Simulation summary

Calculations on ZnEt2 adsorbed on 4H-SiC(000-1), with one H on each top C atom (molecular adsorbate, areal density 1.02 nm⁻²) with r²SCAN+rVV10 yield a min. nonbonded d(Zn···H), Zn in adsorbate, H in surface of 2.87 angstrom.